crystal  symmetry  system  theory  result
Mg4OF6  P42/nmc, tetragonal  -  GGA-PBEsol  lattice constant a 6.808 Å; lattice constant c 4.885 Å; density 3.333 g/cm³; mean distance to the nearest neighbour 2.007 Å; mean distance from Mg to its 7 nearest neighbours 2.105 Å
KLaTi2O6  Amm2, orthorhombic  Ca substituting for La, 1 of 4 replaced  LDA  lattice constant a 7.715 Å; lattice constant b 5.447 Å; lattice constant c 5.447 Å; mean distance from the doped site to its 12 nearest neighbours 2.667 Å; change in volume per atom -0.422 %